Calculated properties

## rhombohedral LaAlO3 (R-3c, no. 167), vacancy-vacancy pair (v_La–v_O), in its lowest form at each charge
HSEsol results
remark: rough, as the host's stress is far from linear; depends on the cell's size; not checked against measurements
pressure derivative of the (+1/0) level position above the valence-band maximum: -18 meV/GPa
pressure derivative of the (+1/0) level depth below the conduction-band minimum: 7 meV/GPa

## low quartz (SiO2), Au interstitial (Au_i), in its lowest form at each charge
HSE06 hybrid DFT results
remark: energies and stresses disagree on it; not checked against measurements
pressure derivative of the (+2/+1) level position above the valence-band maximum: 88 meV/GPa
pressure derivative of the (+2/+1) level depth below the conduction-band minimum: 17 meV/GPa

## ZrSiO4 (I41/amd), vacancy of Zr, in its lowest form at each charge
HSE06 hybrid DFT results
remark: a doubtful state; an unsure charge correction; not checked against measurements
pressure derivative of the (-2/-4) level position above the valence-band maximum: 19 meV/GPa
pressure derivative of the (-2/-4) level depth below the conduction-band minimum: 9 meV/GPa